Simulation summary

Q: What does r2SCAN meta-GGA give for a Ga atom (neighbours O at 1.80, 1.83 and 1.93 Å; nearest metal Zn at 2.78 Å; 1.67 Å from the defect) with the most spin in its sphere at an O vacancy (charge +1; the missing O was bonded to 1 In, 1 Ga and 2 Zn; nearest metals Ga at 1.7 Å, Zn at 2.1 Å, Zn at 2.2 Å, In at 2.4 Å and Zn at 3.5 Å) in amorphous In-Ga-Zn-O (In:Ga:Zn = 4:2:3) (remark: a learned potential made the glass; this form is never the stable one in HSE06)?
A: The s-projected atomic spin population (PAW sphere) is 0.090 electrons, the p-electron spin moment of the atom within its PAW sphere is 0.103 electrons and the d spin density integrated over the atom's PAW sphere is 0.008 electrons.

Task: estimate the LAK on r2SCAN geometries result for an In atom (neighbours O at 2.14, 2.16, 2.18, 2.20 and 2.25 Å; nearest metal Ga at 2.96 Å; 2.13 Å from the defect) with the most spin in its sphere at an O vacancy (charge +1; the missing O was bonded to 1 In and 2 Ga; nearest metals Ga at 2.1 Å, In at 2.1 Å, Ga at 2.6 Å, Ga at 2.9 Å and Ga at 3.4 Å) in amorphous oxide of In and Ga in the atomic ratio 1:5 (remark: a learned potential made the glass; it may ionize in a larger cell; this form is never the stable one in HSE06).
Answer: s-projected atomic spin population (PAW sphere) 0.094 electrons, p-electron spin moment of the atom within its PAW sphere 0.040 electrons and d spin density integrated over the atom's PAW sphere 0.003 electrons

Q: What does r2SCAN meta-GGA give for a Zn atom (neighbours O at 1.90, 1.98, 1.98 and 2.05 Å; nearest metal Zn at 2.93 Å; 2.38 Å from the defect) at interstitial H (charge 0; as H on metal; nearest metals Zn at 1.8 Å, Zn at 2.4 Å, Zn at 2.4 Å, Zn at 2.7 Å and Zn at 3.1 Å) in amorphous In-Ga-Zn-O (In:Ga:Zn = 1:1:2) (remark: a learned potential made the glass; this form is never the stable one in HSE06)?
A: The s-projected atomic spin population (PAW sphere) is -0.003 electrons, the p-electron spin moment of the atom within its PAW sphere is -0.003 electrons and the d spin density integrated over the atom's PAW sphere is 0.014 electrons.

Q: What does r2SCAN meta-GGA give for a Ga atom (neighbours O at 1.91, 1.91, 1.93, 1.94 and 2.21 Å; nearest metal Ga at 2.96 Å; 3.76 Å from the defect) at an O vacancy (charge +1; the missing O was bonded to 3 Ga; nearest metals Ga at 1.6 Å, Ga at 1.9 Å, Ga at 2.3 Å, Ga at 3.0 Å and Ga at 3.7 Å) in Ga2O3 in the amorphous phase (remark: a learned potential made the glass; this form is never the stable one in HSE06)?
A: The s-projected atomic spin population (PAW sphere) is 0.003 electrons, the p-electron spin moment of the atom within its PAW sphere is 0.003 electrons and the d spin density integrated over the atom's PAW sphere is 0.001 electrons.

Q: What does r2SCAN meta-GGA give for an O atom (neighbours Ga at 1.80 Å (which has 5 O), Zn at 1.94 Å (4 O), Zn at 1.95 Å (4 O); H at 2.22 Å; 2.22 Å from the defect) at interstitial H (charge 0; as H on metal; nearest metals Zn at 2.0 Å, Zn at 2.1 Å, Ga at 2.8 Å, Zn at 2.9 Å and Ga at 3.0 Å) in amorphous In-Ga-Zn-O (In:Ga:Zn = 2:2:1) (remark: a learned potential made the glass; this form is never the stable one in HSE06)?
A: The s-projected atomic spin population (PAW sphere) is 0.005 electrons and the p-electron spin moment of the atom within its PAW sphere is 0.099 electrons.

Task: estimate the HSE06 on r2SCAN geometries result for an O atom (neighbours In at 2.05 Å (which has 5 O), In at 2.11 Å (4 O), In at 2.16 Å (5 O), Zn at 2.42 Å (4 O); 2.49 Å from the defect) at an O vacancy holding one H (charge 0; as H on metal; the missing O was bonded to 1 In, 1 Ga and 1 Zn; nearest metals Zn at 1.9 Å, Ga at 1.9 Å, In at 2.2 Å, Ga at 3.3 Å and Ga at 3.8 Å) in amorphous In-Ga-Zn-O (In:Ga:Zn = 3:2:1) (remark: a learned potential made the glass; this form is never the stable one in HSE06).
Answer: s-projected atomic spin population (PAW sphere) 0.007 electrons and p-electron spin moment of the atom within its PAW sphere 0.066 electrons

Q: What does HSE06 on r2SCAN geometries give for an O atom (neighbours Ga at 1.87 Å (which has 4 O), Zn at 2.10 Å (4 O), In at 2.26 Å (5 O), In at 2.30 Å (4 O); 2.08 Å from the defect) at an O vacancy (charge +1; the missing O was bonded to 2 In and 1 Ga; nearest metals In at 1.7 Å, In at 2.1 Å, Ga at 2.1 Å, Ga at 3.2 Å and Zn at 3.4 Å) in amorphous In-Ga-Zn-O (In:Ga:Zn = 2:1:2) (remark: a learned potential made the glass; it may ionize in a larger cell; this form is never the stable one in HSE06)?
A: The s-projected atomic spin population (PAW sphere) is 0.008 electrons and the p-electron spin moment of the atom within its PAW sphere is 0.054 electrons.

Q: What does r2SCAN meta-GGA give for a Zn atom (neighbours O at 1.89, 2.06, 2.17 and 2.19 Å; nearest metal Zn at 2.96 Å; 4.45 Å from the defect) at an O vacancy (charge +1; the missing O was bonded to 3 In and 1 Ga; nearest metals In at 1.5 Å, In at 2.1 Å, In at 2.4 Å, Ga at 2.8 Å and In at 3.6 Å) in InGaZnO4 (amorphous, quench rate = 270 K/ps) (remark: a learned potential made the glass; this form is never the stable one in HSE06)?
A: The s-projected atomic spin population (PAW sphere) is 0.004 electrons, the p-electron spin moment of the atom within its PAW sphere is 0.002 electrons and the d spin density integrated over the atom's PAW sphere is 0.001 electrons.

Q: What does HSE06 on r2SCAN geometries give for a Zn atom (neighbours O at 1.87, 1.88 and 1.94 Å; H at 1.66 Å; nearest metal Zn at 3.06 Å; 1.66 Å from the defect) at interstitial H (charge 0; as H on metal; nearest metals Zn at 1.7 Å, Zn at 1.7 Å, Zn at 2.8 Å, Zn at 3.0 Å and Zn at 3.1 Å) in amorphous In-Ga-Zn-O (In:Ga:Zn = 1:3:6) (remark: a learned potential made the glass; the structure isn't a minimum in HSE06; this form is never the stable one in HSE06)?
A: The s-projected atomic spin population (PAW sphere) is -0.011 electrons, the p-electron spin moment of the atom within its PAW sphere is 0.019 electrons and the d spin density integrated over the atom's PAW sphere is 0.054 electrons.

Q: What does r2SCAN meta-GGA give for an O atom (neighbours Ga at 1.85 Å (which has 3 O), Ga at 1.97 Å (5 O), Zn at 2.06 Å (4 O), Ga at 2.17 Å (5 O); 3.34 Å from the defect) at an O vacancy (charge +1; the missing O was bonded to 2 Ga and 2 Zn; nearest metals Ga at 1.8 Å, Zn at 2.1 Å, Ga at 2.4 Å, Zn at 2.5 Å and Ga at 3.4 Å) in amorphous oxide of Ga and Zn in the atomic ratio 2:1 (remark: a learned potential made the glass; this form is never the stable one in HSE06)?
A: The s-projected atomic spin population (PAW sphere) is 0.006 electrons and the p-electron spin moment of the atom within its PAW sphere is 0.050 electrons.

Q: What does LAK on r2SCAN geometries give for an H atom (neighbours Zn at 1.57 Å (which has 3 O), In at 1.95 Å (4 O); nearest O at 2.34 and 2.54 Å) at an O vacancy holding one H (charge 0; as H on metal; the missing O was bonded to 2 In and 2 Zn; nearest metals In at 1.9 Å, In at 2.2 Å, Zn at 2.3 Å, Zn at 2.5 Å and In at 3.5 Å) in amorphous In-Ga-Zn oxide (In:Ga:Zn = 1:1:4) (remark: a learned potential made the glass; it may ionize in a larger cell; this form is never the stable one in HSE06)?
A: The s-projected atomic spin population (PAW sphere) is 0.001 electrons.

Task: estimate the HSE06 on r2SCAN geometries result for a Zn atom (neighbours O at 2.01, 2.02, 2.09 and 2.10 Å; H at 1.94 Å; nearest metal Ga at 2.89 Å; 1.94 Å from the defect) at interstitial H (charge 0; as H on metal; nearest metals Zn at 1.9 Å, In at 2.2 Å, Ga at 2.2 Å, Ga at 3.1 Å and Ga at 3.3 Å) in amorphous In-Ga-Zn-O (In:Ga:Zn = 1:3:2) (remark: a learned potential made the glass; the structure isn't a minimum in HSE06; this form is never the stable one in HSE06).
Answer: s-projected atomic spin population (PAW sphere) -0.004 electrons, p-electron spin moment of the atom within its PAW sphere 0.003 electrons and d spin density integrated over the atom's PAW sphere 0.021 electrons

Q: What does r2SCAN meta-GGA give for an In atom (neighbours O at 2.08, 2.20, 2.23 and 2.31 Å; nearest metal Ga at 2.91 Å; 1.47 Å from the defect) with the most spin in its sphere at an O vacancy holding one H (charge 0; as H on metal; the missing O was bonded to 1 In and 2 Ga; nearest metals In at 1.5 Å, Ga at 1.8 Å, Zn at 2.3 Å, Ga at 2.8 Å and Zn at 3.7 Å) in amorphous In-Ga-Zn-O (In:Ga:Zn = 1:2:1) (remark: a learned potential made the glass; this form is never the stable one in HSE06)?
A: The s-projected atomic spin population (PAW sphere) is 0.098 electrons, the p-electron spin moment of the atom within its PAW sphere is 0.074 electrons and the d spin density integrated over the atom's PAW sphere is 0.007 electrons.

Task: estimate the r2SCAN meta-GGA result for a Zn atom (neighbours O at 1.91, 2.01, 2.03 and 2.06 Å; nearest metal Zn at 2.74 Å; 5.19 Å from the defect) at an O vacancy (charge +1; the missing O was bonded to 4 Zn; nearest metals Zn at 1.6 Å, Zn at 2.1 Å, Zn at 2.7 Å, Zn at 2.7 Å and Ga at 3.2 Å) in amorphous oxide of Ga and Zn in the atomic ratio 1:5 (remark: a learned potential made the glass; this form is never the stable one in HSE06).
Answer: s-projected atomic spin population (PAW sphere) 0.002 electrons, p-electron spin moment of the atom within its PAW sphere 0.001 electrons and d spin density integrated over the atom's PAW sphere 0.002 electrons

Q: What does LAK on r2SCAN geometries give for an In atom (neighbours O at 2.07, 2.08, 2.10 and 2.26 Å; nearest metal Zn at 2.98 Å; 2.16 Å from the defect) at an O vacancy (charge +1; the missing O was bonded to 3 In; nearest metals In at 1.9 Å, In at 2.2 Å, In at 2.9 Å, Zn at 3.1 Å and Zn at 3.2 Å) in amorphous In-Zn oxide (In:Zn = 1:5) (remark: a learned potential made the glass; it may ionize in a larger cell; this form is never the stable one in HSE06)?
A: The s-projected atomic spin population (PAW sphere) is 0.034 electrons, the p-electron spin moment of the atom within its PAW sphere is 0.042 electrons and the d spin density integrated over the atom's PAW sphere is 0.011 electrons.

Task: estimate the r2SCAN meta-GGA result for an In atom (neighbours O at 2.04, 2.11, 2.12, 2.13 and 2.46 Å; nearest metal In at 3.33 Å; 2.45 Å from the defect) at an O vacancy (charge +1; the missing O was bonded to 2 In, 1 Ga and 1 Zn; nearest metals Ga at 1.9 Å, In at 2.4 Å, In at 2.5 Å, Zn at 2.5 Å and In at 3.6 Å) in amorphous In-Ga-Zn-O (In:Ga:Zn = 3:1:1) (remark: a learned potential made the glass; it may ionize in a larger cell; this form is never the stable one in HSE06).
Answer: s-projected atomic spin population (PAW sphere) 0.006 electrons, p-electron spin moment of the atom within its PAW sphere 0.000 electrons and d spin density integrated over the atom's PAW sphere 0.000 electrons